{"compound": "amorphous InGaZnO₄", "system": "O atom (bonded to 2 In and 1 Ga; 2.58 Å from the defect) at interstitial H (charge +1; as a hydroxyl; nearest metals In at 2.5 Å, Zn at 2.5 Å, Zn at 2.5 Å, Ga at 2.8 Å and Zn at 3.1 Å)", "method": "r²SCAN", "remark": "such values missed their lab check; a learned potential made the glass", "quadrupole coupling C_Q of ¹⁷O [MHz]": 3.50, "field-gradient asymmetry η": 0.72}
{"compound": "amorphous In-Ga-Zn oxide (In:Ga:Zn = 4:1:1)", "system": "O atom (bonded to 2 In, 1 Ga and 1 Zn; 3.07 Å from the defect) at an O vacancy holding two H (charge +2; as one H on metal and a hydroxyl; the missing O was bonded to 3 In; nearest metals In at 2.1 Å, In at 2.1 Å, In at 2.2 Å, In at 3.0 Å and In at 3.5 Å)", "method": "HSE06 on r²SCAN geometries", "remark": "such values missed their lab check; a learned potential made the glass; the structure isn't a minimum in HSE06; the sign means little, as η is near 1", "quadrupole coupling C_Q of ¹⁷O [MHz]": 2.89}
{"compound": "amorphous In-Ga-Zn oxide (In:Ga:Zn = 5:1:6)", "system": "O atom (bonded to 4 Zn; 3.66 Å from the defect) at interstitial H (charge -1; as a hydroxyl; nearest metals Zn at 2.2 Å, Zn at 2.4 Å, In at 2.5 Å, Zn at 2.7 Å and In at 2.7 Å)", "method": "r²SCAN", "remark": "such values missed their lab check; a learned potential made the glass; it may ionize in a larger cell; metals trap two of the electrons, and in HSE06 such forms are almost never as stable as charge +1", "quadrupole coupling C_Q of ¹⁷O [MHz]": 1.93, "field-gradient asymmetry η": 0.46}
{"compound": "amorphous In-Ga-Zn oxide (In:Ga:Zn = 2:1:3)", "system": "O atom (bonded to 1 Ga and 3 Zn; 3.76 Å from the defect) at interstitial H (charge -1; as a hydroxyl; nearest metals Zn at 2.4 Å, Ga at 2.4 Å, In at 2.6 Å, In at 2.8 Å and Zn at 3.0 Å)", "method": "r²SCAN", "remark": "such values missed their lab check; a learned potential made the glass; metals trap two of the electrons, and in HSE06 such forms are almost never as stable as charge +1", "quadrupole coupling C_Q of ¹⁷O [MHz]": 4.35, "field-gradient asymmetry η": 0.81}